Computed values

| Crystal | Space group | System | Theory | Remark | Result |
|---|---|---|---|---|---|
| Tb3Al | Pm-3m | (111) surface, 5.5 Å film | DFT-PBE | - | specific surface energy 0.90 J/m2 |
| orthorhombic argentic fluoride | - | freestanding sheet, number of layers: 2 | DFT-r2SCAN | - | DOS within ~0.2 eV of EF 0.488 states/eV per atom |
| K2NbO6Sb | Pmm2, #25 | V_Sb⁰ defect, 40 atoms per supercell, pure elements as reference | r2SCAN+rVV10 | doubtful: it includes the strain energy of another functional's geometry | E_f 12.75 eV |
| (100)-oriented theta-aluminum(III) oxide surface | - | t_film = 5.8 Å | DFT-PBEsol | - | ionization energy 7.00 eV |